Os5TaTi3Ge (10-1) (space group P2_1/m)
functional: DFT-r2SCAN
surface energy per unit area: 2.7 J/m^2

AlLaBr6 (100) (space group P4_122)
functional: DFT-r2SCAN
surface energy per unit area: 0.1 J/m^2

olivine-type SnCa2S4 (112)
functional: DFT-r2SCAN
surface energy per unit area: 0.6 J/m^2

Ca7GeTe8F48 (01-15) (space group R3m)
functional: DFT-r2SCAN
remark: perhaps lowered by a distortion
surface energy per unit area: 0.2 J/m^2

Zr4Ni5Sn4 (space group P-43m), (310) surface
functional: DFT-r2SCAN
surface energy per unit area: 1.9 J/m^2

Zr3Mg2CaN6 (001) (space group Fddd)
functional: DFT-r2SCAN
surface energy per unit area: 1.2 J/m^2

ZnCd3O4 (001) (space group Pmn2_1)
functional: r2SCAN+rVV10
surface energy per unit area: 1.0 J/m^2

Sc6GeTe5 (space group C2/m), (131) surface
functional: DFT-r2SCAN
surface energy per unit area: 0.5 J/m^2

Ti4GeSi7 (010) (space group I2_12_12_1)
functional: DFT-r2SCAN
surface energy per unit area: 1.9 J/m^2

C14 Al2Hf (11-23)
functional: DFT-r2SCAN
surface energy per unit area: 1.9 J/m^2

AgBa2P (10-14) (space group R-3m)
functional: DFT-r2SCAN
surface energy per unit area: 0.3 J/m^2

NiZr3 (001) (space group Cmcm), spin-unpolarized
functional: DFT-r2SCAN
surface energy per unit area: 1.7 J/m^2

W2Co3Ge (space group P63/mmc), (10-13) surface, no spin
functional: DFT-PBEsol
surface energy per unit area: 2.9 J/m^2

Ga3Cd3SbSi2O14 (10-10) (space group P321)
functional: DFT-PBEsol
surface energy per unit area: 0.9 J/m^2

Al8TiC7 (0001) (space group R-3m)
functional: DFT-r2SCAN
surface energy per unit area: 1.2 J/m^2

Tc2Ti15Ca15O48 (010) (space group P1)
functional: DFT-r2SCAN
remark: may be polar
surface energy per unit area: 1.1 J/m^2